First-principles data

With r2SCAN+rVV10, we obtain for a loss peak (mostly the O-H stretch of weakly hydrogen-bonded OH bonded to Si; the 3rd highest in wavenumber of 3 such) in the infrared difference spectrum (after less before, reacting groups only, field normal to the surface, 20 cm-1 line width) of the step O-MoOCl3* + H2O → O-MoOCl2(OH)* + HCl (earlier: MoOCl4 binds at O-H and loses Cl as HCl) on α-cristobalite SiO2(101) with 4.9 single silanols per nm² (1.6 nm² cell) (remark: not checked against measurements; the product may have lower forms) an infrared intensity lost (per cell, as that of one line of the same height) of 14 km/mol.
Calculations on a surface Ir atom (bonded to 9 Ir, and to C and Ni of the adsorbate; 0.2 Å above the adsorbate-free surface's top heavy atom; one of 2 alike) beside the adsorbed product of the step Ni(CO)4 → Ni(CO)3* + CO* on bare Ir(111) (coverage 0.98 per nm²) with r2SCAN ΔSCF on r2SCAN+rVV10 geometries (remark: its lab check passed, but had no case like this; the product may have lower forms) yield a core-level Ir 4f7/2 binding energy (from the Fermi level, calibrated to one measured line) of 60.86 eV, a core-level Ir 4f7/2 binding-energy shift (relative to the substrate's own line) of 0.05 eV, an initial-state part of the Ir 4f7/2 shift (relative to the substrate's own line) of -0.18 eV and a final-state (screening) part of the Ir 4f7/2 shift (relative to the substrate's own line) of 0.23 eV.
With r2SCAN+rVV10, we obtain for a single Pd adatom at an A step (with a square microfacet) of Ni(111) (remark: this method missed its lab check on metal adatoms) an adsorption energy at the step's foot, from the free atom (negative if bound) of -4.738 eV.
With HSE06, we obtain for the Nb_Hf–Sn_Hf center in m-hafnium(IV) oxide (charge -2, spin 1/2, about C1 symmetry, nucleus: Hf with 7 O at 2.06 to 2.26 Å, 3.42 Å from the atom with the most spin) (remark: hardly checked against measurements for such a metal; the isotropic part lacks core polarization) a principal ¹⁷⁷Hf hyperfine value (smallest in size) of 6.62 MHz, a principal ¹⁷⁷Hf hyperfine value (middle in size) of 6.92 MHz and a principal ¹⁷⁷Hf hyperfine value (largest in size) of 7.26 MHz.
Calculations on a C dangling bond (backed by three Si) with added SH near the interface of Al2O3 on 4H-SiC(0001) (depth 1.1 Å in the 4H-SiC, Al2O3 on C-face (000-1), interface 2) with r2SCAN (remark: one site in one model; the site was built around H, so may be tight; a lower structure may be missing; the passivant also bonds to other atoms; a nearby site is lower; a lower state of another sort isn't counted; its depth differs with its charge; not checked against measurements) yield a binding energy (positive if bound) relative to a free SH radical (charge 0 before and after) of -0.20 eV, a binding energy (positive if bound) relative to a free SH radical (Fermi level at the VBM of 4H-SiC) of -0.20 eV and a binding energy (positive if bound) relative to a free SH radical (Fermi level at mid-gap of 4H-SiC) of -0.57 eV.
Calculations on the Si dangling bond with one O and two C back-bonds close to the interface between a SiO2 overlayer and 3C-SiC(001) (0.8 Å into the 3C-SiC from interface 2, total charge 0, reaction: Si• + H2 → Si-H + H) with r2SCAN+rVV10 (remark: one path at one site in one model; the same calculation in HSE06 missed its lab check) yield a forward barrier of 1.27 eV, a reverse barrier of 0.06 eV and a reaction energy (final less initial state) of 1.21 eV.
Calculations on an In atom (bonded to 5 O; 3.45 Å from the defect) at an O vacancy with one H 2.1 Å away (charge -1; as H on metal; the missing O was bonded to 1 In and 2 Ga; the metals nearest to the vacant site are Ga at 1.4 Å, In at 1.7 Å, Ga at 2.5 Å, Ga at 3.4 Å and Ga at 3.4 Å) in non-crystalline In-Ga oxide of metal composition In:Ga = 1:1 with HSE06 on r2SCAN geometries (remark: such values missed their lab check, which had only other elements; a learned potential made the glass; the structure isn't a minimum in HSE06; metals trap two of the electrons, and in HSE06 such forms are almost never as stable as charge +1) yield a quadrupole coupling C_Q of ¹¹⁵In of -243 MHz.
Calculations on adsorbed NH2 on fluorinated bixbyite-phase In2O3(111) with a bridging F density of 3.4 nm⁻² (coverage 0.56 × 10¹⁴ cm⁻², molecular state) with r2SCAN+rVV10 (remark: not checked against measurements) yield an adsorption energy (negative if bound) of -1.15 eV.